DFT results

Compound & Symmetry & expt. & Functional & Result \\
\hline
magnesium mercury oxide (MgHgO2) & P3m1 & - & GGA-PBE & mass density 7.112 g/cc; mean NN distance 2.054 angstrom; lattice parameter a 3.424 angstrom; lattice parameter c 5.907 angstrom; mean distance d_avg of the 4 nearest atoms from the Hg site 2.279 angstrom \\
aluminum indium nitride (Al3InN4) & Pm-3m & - & DFT-LDA & mass density 5.548 g/cc; mean NN distance 2.112 angstrom; lattice parameter a 4.224 angstrom; mean distance d_avg of the 6 nearest atoms from the Al site 2.112 angstrom \\
TaPO5 & C2/c & - & r²SCAN & mass density 5.464 g/cc; mean NN distance 1.641 angstrom; lattice parameter a 7.450 angstrom; unit-cell parameter b 7.378 angstrom; lattice parameter c 7.422 angstrom; conventional unit cell angle β 119.6 ° \\
indium aluminum selenide (InAlSe3) & R-3 & - & GGA-PBEsol & mass density 5.525 g/cc; mean NN distance 2.565 angstrom; lattice parameter a 6.624 angstrom; lattice parameter c 17.97 angstrom; mean distance d_avg of the 4 nearest atoms from the Se site 2.661 angstrom \\
Co4GeSi & P-6m2 & - & GGA-PBE & mass density 8.373 g/cc; mean NN distance 2.327 angstrom; lattice parameter a 3.944 angstrom; lattice parameter c 4.953 angstrom; average distance from the Co site to the atoms in its nearest-neighbour shell 2.523 angstrom \\
intermetallic TiAl3 & P4/mmm & TiAl3 (I4/mmm): density = 3.35 g/cm³ & GGA-PBEsol & mass density 3.313 g/cc; mean NN distance 2.776 angstrom; lattice parameter a 2.776 angstrom; lattice parameter c 8.381 angstrom; mean distance d_avg of the 12 nearest atoms from the Ti site 2.806 angstrom \\
ZrHfCN & R3m & - & GGA-PBE & mass density 9.923 g/cc; mean NN distance 2.300 angstrom; lattice parameter a 3.269 angstrom; lattice parameter c 16.05 angstrom; mean distance d_avg of the 6 nearest atoms from the Zr site 2.329 angstrom \\
chalcopyrite CdSnP2 & I-42d & density = 4.86 g/cm³ (chalcopyrite, from lattice constants), a = 5.901, c = 11.514 Å (chalcopyrite, 298 K) & r²SCAN & mass density 4.765 g/cc; mean NN distance 2.537 angstrom; lattice parameter a 5.934 angstrom; lattice parameter c 11.60 angstrom; mean distance d_avg of the 4 nearest atoms from the Sn site 2.522 angstrom \\
strontium zirconium oxide (SrZrO3) & R3m & SrZrO3 (Pnma): density = 5.52 g/cm³ (theoretical (X-ray) density, alternative report) & GGA-PBE & mass density 5.161 g/cc; mean NN distance 2.178 angstrom; lattice parameter a 5.890 angstrom; lattice parameter c 7.288 angstrom; mean distance d_avg of the 6 nearest atoms from the Zr site 2.094 angstrom \\
TaSbO5 & P2/m & - & r²SCAN & mass density 6.679 g/cc; mean NN distance 1.927 angstrom; lattice parameter a 3.847 angstrom; unit-cell parameter b 3.811 angstrom; lattice parameter c 13.00 angstrom; conventional unit cell angle β 93.44 ° \\
Al4Se3S & P3m1 & - & PBE+D3(BJ) & mass density 3.297 g/cc; mean NN distance 2.418 angstrom; lattice parameter a 3.684 angstrom; lattice parameter c 32.30 angstrom; mean distance d_avg of the 4 nearest atoms from the Al site 2.454 angstrom \\
palladium nickel silicide (PdNiSi) & F-43m & - & GGA-PBE & mass density 7.312 g/cc; mean NN distance 2.424 angstrom; lattice parameter a 5.599 angstrom; mean distance d_avg of the 4 nearest atoms from the Pd site 2.424 angstrom \\
α-Sr3P2O8 & R-3m & density = 4.53 g/cm³ (trigonal), a = 5.39, c = 19.79 Å & GGA-PBEsol & mass density 4.567 g/cc; mean NN distance 1.761 angstrom; lattice parameter a 5.374 angstrom; lattice parameter c 19.75 angstrom; average distance from the Sr site to the atoms in its nearest-neighbour shell 2.657 angstrom \\
K2NbCl3Br3 & R3m & - & GGA-PBE & mass density 3.043 g/cc; mean NN distance 2.746 angstrom; lattice parameter a 7.390 angstrom; lattice parameter c 17.90 angstrom; mean distance d_avg of the 6 nearest atoms from the Nb site 2.502 angstrom \\
cadmium zinc oxide (CdZn5O6) & P3m1 & - & GGA-PBEsol & mass density 5.968 g/cc; mean NN distance 1.979 angstrom; lattice parameter a 3.269 angstrom; lattice parameter c 16.10 angstrom; mean distance d_avg of the 4 nearest atoms from the Cd site 2.152 angstrom \\
Au2GaBC2 & P-6m2 & - & GGA-PBEsol & mass density 10.85 g/cc; mean NN distance 2.118 angstrom; lattice parameter a 3.054 angstrom; lattice parameter c 9.444 angstrom; mean distance d_avg of the 12 nearest atoms from the Au site 2.941 angstrom \\
tungsten phosphide (WP2) & Pa-3 & WP2 (phase not stated): density = 9.17 g/cm³ (X-ray) & r²SCAN & mass density 7.877 g/cc; mean NN distance 2.334 angstrom; lattice parameter a 5.918 angstrom; shortest interatomic distance involving W 2.485 angstrom \\
lead zirconium ruthenium oxide (Pb2ZrRuO6) & R3m & - & GGA-PBE & mass density 8.520 g/cc; mean NN distance 2.126 angstrom; lattice parameter a 5.764 angstrom; lattice parameter c 14.28 angstrom; mean distance d_avg of the 6 nearest atoms from the Ru site 1.996 angstrom \\
tantalum tungsten sulfide (Ta3WS8) & Cmmm & - & r²SCAN & mass density 6.871 g/cc; mean NN distance 2.398 angstrom; lattice parameter a 8.419 angstrom; unit-cell parameter b 8.454 angstrom; lattice parameter c 6.676 angstrom; mean distance d_avg of the 3 nearest atoms from the S site 2.434 angstrom \\
c-ZrO2 & - & density = 5.89 g/cm³ (cubic, single crystal) & GGA-PBEsol & mass density 6.314 g/cc \\
gold indium selenide (AuInSe2) & I4/mcm & - & r²SCAN & mass density 8.300 g/cc; mean NN distance 2.760 angstrom; lattice parameter a 7.530 angstrom; lattice parameter c 6.630 angstrom; mean distance d_avg of the 10 nearest atoms from the Au site 3.224 angstrom \\
SnSi11 & C222 & - & r²SCAN & mass density 3.630 g/cc; mean NN distance 2.493 angstrom; lattice parameter a 2.718 angstrom; unit-cell parameter b 6.854 angstrom; lattice parameter c 21.00 angstrom; mean distance d_avg of the 6 nearest atoms from the Sn site 2.792 angstrom \\
potassium scandium tin oxide (KScSn2O6) & Pmm2 & - & r²SCAN & mass density 5.096 g/cc; mean NN distance 2.076 angstrom; lattice parameter a 3.419 angstrom; unit-cell parameter b 7.742 angstrom; lattice parameter c 5.140 angstrom; mean distance d_avg of the 5 nearest atoms from the Sn site 2.014 angstrom \\
NiGeS2 & P-3m1 & - & GGA-PBEsol & mass density 5.318 g/cc; mean NN distance 2.420 angstrom; lattice parameter a 3.442 angstrom; lattice parameter c 5.948 angstrom; mean distance d_avg of the 8 nearest atoms from the Ge site 2.712 angstrom \\